At the HSE06 ΔSCF on r²SCAN+rVV10 geometries level, a surface O atom (bonded to 2 Hf, and to P of the adsorbate; 0.1 Å above the adsorbate-free surface's top heavy atom) beside reacted PCl3 (split into Cl2P (on Hf and O) and Cl (on Hf)) on clean m-HfO2(-111) (θ = 0.76 nm⁻²) (remark: its lab check passed, but had no case like this; other products may be lower) shows a BE(O 1s) relative to E_vac of the surface prior to adsorption (single-line experimental calibration) of 537.55 eV and an O 1s chemical shift referenced to the substrate's own O 1s line of 2.06 eV.
At the r²SCAN ΔSCF on r²SCAN+rVV10 geometries level, a surface O atom (bonded to Si, and to C of the adsorbate; 1.7 Å below the adsorbate-free surface's top heavy atom) beside reacted CF2 (inserted into a surface Si-O bond) on amorphous SiO2 with 4.1 F atoms/nm² (θ = 0.69 nm⁻²) (remark: its lab check passed, but had no case like this; one small patch, and a learned potential made the glass; the surface is metastable, as it has a lower form; other products may be lower) shows a BE(O 1s) relative to E_vac of the surface prior to adsorption (single-line experimental calibration) of 539.33 eV, an O 1s chemical shift referenced to the substrate's own O 1s line of 0.53 eV, an O 1s initial-state shift vs. the substrate line of 0.38 eV and an O 1s XPS shift due to final-state effects, measured from the substrate's own peak of 0.15 eV.